Simulation summary

1. gas-phase dissociative ionization e⁻ + Si(NH2)(OMe) → Si(OMe) + NH2⁺ + 2 e⁻: CCSD(T)//ωB97X-D3(BJ) (remark: not checked against measurements) thermochemical threshold energy at 0 K 15.57 eV